DFT results

According to LAK on r2SCAN geometries, an In atom (bonded to 5 O; 2.89 Å from the defect) at an O vacancy (charge 0; the missing O was bonded to 3 In and 1 Zn; nearest metals Zn at 1.6 Å, In at 2.1 Å, In at 2.3 Å, In at 2.8 Å and In at 2.9 Å) in non-crystalline In–Ga–Zn oxide with [In]:[Ga]:[Zn] = 5:1:6 (remark: such values missed their lab check, which had only other elements; a learned potential made the glass) has a ¹¹⁵In C_Q of -152 MHz. According to HSE06 on r2SCAN geometries, an In atom (bonded to 5 O and 1 H; to 6 O without the defect; 1.97 Å from the defect) at interstitial H (charge -1; as H on metal; nearest metals In at 1.9 Å, In at 2.0 Å, In at 2.2 Å, In at 3.0 Å and Zn at 3.3 Å) in amorphous In-Zn-O with In:Zn = 2:1 (remark: such values missed their lab check, which had only other elements; a learned potential made the glass; usually not the lowest form at this charge; includes a lasting rearrangement of the glass) has a ¹¹⁵In C_Q of -106 MHz. At the r²SCAN level, an In atom (bonded to 5 O and 1 H; to 6 O without the defect; 2.04 Å from the defect) at an O vacancy holding one H (charge +1; as H on metal; the missing O was bonded to 4 In; nearest metals In at 2.1 Å, In at 2.2 Å, In at 2.4 Å, In at 2.7 Å and Zn at 3.0 Å) in non-crystalline In–Ga–Zn oxide with [In]:[Ga]:[Zn] = 2:1:3 (remark: such values missed their lab check, which had only other elements; a learned potential made the glass) shows a ¹¹⁵In C_Q of -232 MHz and an electric field gradient asymmetry parameter of 0.74. At the r²SCAN level, an In atom (neighbours O at 2.07, 2.13, 2.20 and 2.21 Å; H at 1.83 Å; nearest metal Ga at 2.94 Å; 1.83 Å from the defect) at interstitial H (charge -1; as H on metal; nearest metals In at 1.8 Å, In at 2.0 Å, Zn at 2.4 Å, Zn at 2.7 Å and In at 3.2 Å) in non-crystalline In–Ga–Zn oxide with [In]:[Ga]:[Zn] = 2:1:2 (remark: such values missed their lab check, which had only other elements; a learned potential made the glass; usually not the lowest form at this charge) shows a ¹¹⁵In C_Q of -210 MHz and an electric field gradient asymmetry parameter of 0.56. According to HSE06 on r2SCAN geometries, an In atom (bonded to 6 O at 2.09 to 2.54 Å) (the higher in coupling of 2 such) in In2O3 (amorphous) (quenched structure 5, no defects) (remark: such values missed their lab check, which had only other elements; a learned potential made the glass) has a ¹¹⁵In C_Q of 299 MHz. According to HSE06 on r2SCAN geometries, an In atom (bonded to 6 O; 2.58 Å from the defect) at interstitial H (charge +1; as a hydroxyl; nearest metals Zn at 2.5 Å, In at 2.6 Å, Zn at 2.6 Å, Zn at 2.6 Å and In at 3.0 Å) in amorphous In-Zn-O with In:Zn = 1:2 (remark: such values missed their lab check, which had only other elements; a learned potential made the glass; includes a lasting rearrangement of the glass) has a ¹¹⁵In C_Q of -270 MHz. According to r²SCAN, an In atom (with a share of the trapped electrons; neighbours O at 2.09, 2.11 and 2.25 Å; nearest metal Zn at 2.56 Å; 2.18 Å from the defect) at an O vacancy holding one H (charge -1; as H on metal; the missing O was bonded to 2 In, 1 Ga and 1 Zn; nearest metals Ga at 2.1 Å, In at 2.2 Å, Zn at 2.2 Å, In at 2.4 Å and Zn at 3.2 Å) in amorphous In-Ga-Zn oxide (In:Ga:Zn = 1:3:2) (remark: such values missed their lab check, which had only other elements; a learned potential made the glass; it may ionize in a larger cell; metals trap two of the electrons, and in HSE06 such forms are almost never as stable as charge +1) has a ¹¹⁵In C_Q of -350 MHz and an electric field gradient asymmetry parameter of 0.76. According to HSE06 on r2SCAN geometries, an In atom (bonded to 6 O at 2.13 to 2.29 Å) in amorphous In-Ga-O with In:Ga = 1:1 (quenched structure 8, no defects) (remark: such values missed their lab check, which had only other elements; a learned potential made the glass) has a ¹¹⁵In C_Q of 155 MHz. According to r²SCAN, an In atom (bonded to 6 O; 2.77 Å from the defect) at interstitial H (charge -1; as H on metal; nearest metals In at 1.8 Å, In at 2.1 Å, In at 2.8 Å, Ga at 3.1 Å and In at 3.2 Å) in non-crystalline In–Ga–Zn oxide with [In]:[Ga]:[Zn] = 2:1:1 (remark: such values missed their lab check, which had only other elements; a learned potential made the glass; usually not the lowest form at this charge) has a ¹¹⁵In C_Q of 274 MHz and an electric field gradient asymmetry parameter of 0.43. According to HSE06 on r2SCAN geometries, an In atom (bonded to 5 O at 2.05 to 2.17 Å) in amorphous In-Ga-O with In:Ga = 1:2 (quenched structure 6, no defects) (remark: such values missed their lab check, which had only other elements; a learned potential made the glass) has a ¹¹⁵In C_Q of -292 MHz. At the HSE06 on r2SCAN geometries level, an In atom (bonded to 6 O; 3.18 Å from the defect) at interstitial H (charge -1; as H on metal; nearest metals Ga at 1.6 Å, Ga at 2.3 Å, Ga at 2.4 Å, Ga at 2.9 Å and In at 3.2 Å) in amorphous In-Ga-O with In:Ga = 1:5 (remark: such values missed their lab check, which had only other elements; a learned potential made the glass; usually not the lowest form at this charge) shows a ¹¹⁵In C_Q of 236 MHz. At the r²SCAN level, an In atom (bonded to 6 O; to 5 O without the defect; 3.15 Å from the defect) at interstitial H (charge -1; as a hydroxyl; nearest metals Zn at 2.3 Å, In at 2.4 Å, In at 2.5 Å, In at 3.0 Å and In at 3.2 Å) in non-crystalline In–Ga–Zn oxide with [In]:[Ga]:[Zn] = 3:1:1 (remark: such values missed their lab check, which had only other elements; a learned potential made the glass; it may ionize in a larger cell; metals trap two of the electrons, and in HSE06 such forms are almost never as stable as charge +1; the sign means little, as η is near 1) shows a ¹¹⁵In C_Q of 313 MHz and an electric field gradient asymmetry parameter of 0.90. According to r²SCAN, an In atom (bonded to 5 O and 1 H; to 6 O without the defect; 2.05 Å from the defect) at interstitial H (charge -1; as H on metal; nearest metals In at 1.8 Å, In at 2.0 Å, In at 2.1 Å, Ga at 3.2 Å and In at 3.5 Å) in amorphous In-Ga-O with In:Ga = 2:1 (remark: such values missed their lab check, which had only other elements; a learned potential made the glass; usually not the lowest form at this charge) has a ¹¹⁵In C_Q of 319 MHz and an electric field gradient asymmetry parameter of 0.87. According to r²SCAN, an In atom (bonded to 5 O; 3.35 Å from the defect) at interstitial H (charge -1; as H on metal; nearest metals Zn at 1.7 Å, Ga at 1.9 Å, Zn at 2.4 Å, Ga at 2.5 Å and In at 3.4 Å) in non-crystalline In–Ga–Zn oxide with [In]:[Ga]:[Zn] = 1:2:1 (remark: such values missed their lab check, which had only other elements; a learned potential made the glass; usually not the lowest form at this charge) has a ¹¹⁵In C_Q of 213 MHz and an electric field gradient asymmetry parameter of 0.46. According to r²SCAN, an In atom (with a share of the trapped electrons; neighbours O at 2.07, 2.18, 2.20, 2.37 and 2.37 Å; nearest metal In at 2.83 Å; 2.79 Å from the defect) at interstitial H (charge -1; as a hydroxyl; nearest metals Zn at 2.5 Å, Zn at 2.6 Å, In at 2.8 Å, Ga at 2.9 Å and Zn at 3.1 Å) in amorphous InGaZnO4 of low density (5.24 g/cm³) (remark: such values missed their lab check, which had only other elements; a learned potential made the glass; the structure isn't a minimum in HSE06; metals trap two of the electrons, and in HSE06 such forms are almost never as stable as charge +1) has a ¹¹⁵In C_Q of -200 MHz and an electric field gradient asymmetry parameter of 0.34. At the r²SCAN level, an In atom (bonded to 4 O; 3.70 Å from the defect) at interstitial H (charge -1; as H on metal; nearest metals In at 1.8 Å, In at 2.3 Å, In at 2.4 Å, In at 3.6 Å and In at 3.7 Å) in amorphous In-Zn-O with In:Zn = 5:1 (remark: such values missed their lab check, which had only other elements; a learned potential made the glass; usually not the lowest form at this charge; includes a lasting rearrangement of the glass) shows a ¹¹⁵In C_Q of 239 MHz and an electric field gradient asymmetry parameter of 0.16. According to r²SCAN, an In atom (bonded to 5 O; to 6 O without the defect; 3.90 Å from the defect) at interstitial H (charge -1; as a hydroxyl; nearest metals In at 2.5 Å, In at 2.7 Å, In at 2.8 Å, Ga at 2.8 Å and Ga at 2.9 Å) in non-crystalline In–Ga–Zn oxide with [In]:[Ga]:[Zn] = 10:1:1 (remark: such values missed their lab check, which had only other elements; a learned potential made the glass; it may ionize in a larger cell; metals trap two of the electrons, and in HSE06 such forms are almost never as stable as charge +1) has a ¹¹⁵In C_Q of -304 MHz and an electric field gradient asymmetry parameter of 0.49. According to LAK on r2SCAN geometries, an In atom (bonded to 5 O; 2.92 Å from the defect) at interstitial H (charge -1; as a hydroxyl; nearest metals In at 2.3 Å, In at 2.4 Å, In at 2.7 Å, In at 2.9 Å and In at 2.9 Å) in amorphous In-Ga oxide (In:Ga = 3:1) (remark: such values missed their lab check, which had only other elements; a learned potential made the glass; metals trap two of the electrons, and in HSE06 such forms are almost never as stable as charge +1) has a ¹¹⁵In C_Q of 206 MHz. According to HSE06 on r2SCAN geometries, an In atom (bonded to 6 O at 2.07 to 2.41 Å) in amorphous In-Ga-Zn oxide (In:Ga:Zn = 3:2:1) (defect-free, quenched sample 8) (remark: such values missed their lab check, which had only other elements; a learned potential made the glass; the sign means little, as η is near 1) has a ¹¹⁵In C_Q of -214 MHz. According to HSE06 on r2SCAN geometries, an In atom (bonded to 5 O and 1 H; to 6 O without the defect; 1.95 Å from the defect) at an O vacancy holding two H (charge 0; as two H on metals; the missing O was bonded to 3 In; nearest metals In at 1.9 Å, In at 2.3 Å, In at 2.4 Å, Zn at 3.2 Å and Zn at 3.3 Å) in amorphous In-Zn oxide (In:Zn = 1:1) (remark: such values missed their lab check, which had only other elements; a learned potential made the glass; includes a lasting rearrangement of the glass) has a ¹¹⁵In C_Q of 104 MHz. According to LAK on r2SCAN geometries, an In atom (bonded to 6 O; 3.05 Å from the defect) at interstitial H (charge -1; as a hydroxyl; nearest metals Zn at 2.2 Å, In at 2.4 Å, Zn at 2.4 Å, Zn at 2.7 Å and Zn at 3.0 Å) in amorphous In-Ga-Zn oxide (In:Ga:Zn = 1:1:2) (remark: such values missed their lab check, which had only other elements; a learned potential made the glass; it may ionize in a larger cell; metals trap two of the electrons, and in HSE06 such forms are almost never as stable as charge +1) has a ¹¹⁵In C_Q of 143 MHz. At the r²SCAN level, an In atom (bonded to 6 O; 2.86 Å from the defect) at interstitial H (charge -1; as a hydroxyl; nearest metals Zn at 2.4 Å, Zn at 2.4 Å, Zn at 2.6 Å, Zn at 2.8 Å and In at 2.9 Å) in amorphous In-Zn-O with In:Zn = 1:5 (remark: such values missed their lab check, which had only other elements; a learned potential made the glass; it may ionize in a larger cell; metals trap two of the electrons, and in HSE06 such forms are almost never as stable as charge +1) shows a ¹¹⁵In C_Q of -62 MHz and an electric field gradient asymmetry parameter of 0.62. At the HSE06 on r2SCAN geometries level, an In atom (neighbours O at 2.07, 2.07, 2.10 and 2.15 Å; H at 1.81 Å; nearest metal Zn at 3.22 Å; 1.81 Å from the defect) at interstitial H (charge -1; as H on metal; nearest metals In at 1.8 Å, In at 1.9 Å, Zn at 2.7 Å, Zn at 3.4 Å and In at 3.4 Å) in non-crystalline In–Ga–Zn oxide with [In]:[Ga]:[Zn] = 5:1:3 (remark: such values missed their lab check, which had only other elements; a learned potential made the glass; usually not the lowest form at this charge; includes a lasting rearrangement of the glass) shows a ¹¹⁵In C_Q of 156 MHz and an electric field gradient asymmetry parameter of 0.83. At the r²SCAN level, an In atom (bonded to 5 O; 3.60 Å from the defect) at an O vacancy (charge +2; the missing O was bonded to 3 Ga; nearest metals Ga at 1.7 Å, Ga at 2.3 Å, Ga at 2.3 Å, Ga at 3.4 Å and Ga at 3.6 Å) in non-crystalline In–Ga–Zn oxide with [In]:[Ga]:[Zn] = 1:4:1 (remark: such values missed their lab check, which had only other elements; a learned potential made the glass; the sign means little, as η is near 1) shows a ¹¹⁵In C_Q of -195 MHz and an electric field gradient asymmetry parameter of 0.93. At the r²SCAN level, an In atom (with a share of the trapped electrons; neighbours O at 2.15, 2.25, 2.27 and 2.55 Å; nearest metal Zn at 2.73 Å; 1.64 Å from the defect) at an O vacancy with one H 3.6 Å away (charge -1; as H on metal; the missing O was bonded to 4 Zn; the metals nearest to the vacant site are Zn at 1.6 Å, In at 1.6 Å, Zn at 1.9 Å, Zn at 3.3 Å and Zn at 3.5 Å) in non-crystalline In–Ga–Zn oxide with [In]:[Ga]:[Zn] = 1:3:6 (remark: such values missed their lab check, which had only other elements; a learned potential made the glass; metals trap two of the electrons, and in HSE06 such forms are almost never as stable as charge +1) shows a ¹¹⁵In C_Q of -300 MHz and an electric field gradient asymmetry parameter of 0.23. According to r²SCAN, an In atom (bonded to 5 O; 3.68 Å from the defect) at an O vacancy holding one H (charge +1; as H on metal; the missing O was bonded to 1 In and 3 Zn; nearest metals Zn at 1.7 Å, Zn at 2.2 Å, In at 2.2 Å, Zn at 2.5 Å and Zn at 3.2 Å) in amorphous In-Zn-O with In:Zn = 1:3 (remark: such values missed their lab check, which had only other elements; a learned potential made the glass) has a ¹¹⁵In C_Q of 271 MHz and an electric field gradient asymmetry parameter of 0.81. At the r²SCAN level, an In atom (bonded to 6 O; 3.51 Å from the defect) at an O vacancy (charge +2; the missing O was bonded to 2 In and 1 Ga; nearest metals In at 2.5 Å, Ga at 2.6 Å, In at 2.6 Å, In at 3.2 Å and In at 3.5 Å) in amorphous In-Ga-Zn oxide (In:Ga:Zn = 4:1:1) (remark: such values missed their lab check, which had only other elements; a learned potential made the glass) shows a ¹¹⁵In C_Q of 94 MHz and an electric field gradient asymmetry parameter of 0.13. At the r²SCAN level, an In atom (bonded to 6 O at 2.16 to 2.29 Å) in non-crystalline In–Ga–Zn oxide with [In]:[Ga]:[Zn] = 2:3:1 (quenched structure 5, no defects) (remark: such values missed their lab check, which had only other elements; a learned potential made the glass) shows a ¹¹⁵In C_Q of 117 MHz and an electric field gradient asymmetry parameter of 0.14.